| Compound | Space group | Theory | Remark | E_form [eV/atom] |
|---|---|---|---|---|
| rhombohedral Mo3NbZr2 | #166 | PET-OMAD-S (machine-learned potential) | - | -0.09 |
| Cu2Ge | Fm-3m | DFT (r2SCAN) | - | 0.16 |
| In2Ga3P3Se3 | Pmm2 | SCAN+rVV10 | doubtful: it includes the strain energy of another functional's geometry | -0.49 |
| tetragonal SrGeSSe | #123 | PET-MAD-S 1.6 (machine-learned potential) | - | -1.21 |
| Cs4CuBr3 | Cmmm | BLYP+SOC | - | -1.40 |
| ZnIn2S2Te2 | P1 | DFT (r2SCAN) | - | -0.65 |
| Cs2TeCl4I2 | I4/mmm | PBEsol+D3 | - | -1.58 |
| monoclinic In4BP3Sb2 | #8 | DFT (r2SCAN) | - | -0.15 |
| trigonal Al2VHf3C2 | #156 | optB88-vdW | doubtful: it includes the strain energy of another functional's geometry | -0.66 |
| rhombohedral Ga3InP2As2 | #160 | DFT-PBEsol | - | -0.28 |
| Pb2SSe | I41/amd | WC | - | -0.54 |
| hexagonal AuPrGe | #186 | DFT-PBEsol | - | -0.81 |
| c-Zr3N4 | #220 | DFT-PBEsol | - | -1.68 |
| trigonal Ru3HfTaTi | #156 | hybrid DFT (HSE06) | - | -0.82 |
| trigonal ZrHfO2 | #150 | LAK | - | -2.87 |
| tetragonal VCrBa2SO5 | #107 | DFT (r2SCAN) | not the ground state | -2.44 |
| tetragonal Al2NiIr2FeTi2 | #115 | RPA@PBEsol | doubtful: it includes the strain energy of another functional's geometry | -0.78 |
| tetragonal AgLiRuSc3 | #139 | optB88-vdW | doubtful: it includes the strain energy of another functional's geometry | -0.34 |
| rhombohedral Al3Ga2PSb4 | #160 | DFT-PBEsol | - | -0.16 |
| C4SiGe5 | Cm | DFT (r2SCAN) | - | 0.58 |
| BaPtSn3 | I4mm | DFT (LDA) | - | -0.74 |
| monoclinic NbMg5O6 | #12 | r²SCAN+D3(BJ)-ATM | - | -2.54 |
| rhombohedral SnY2S | #166 | PET-OMAD-S (machine-learned potential) | - | -1.44 |
| MoSi2-type PdZr2 | - | hybrid DFT (HSE06) | - | -0.57 |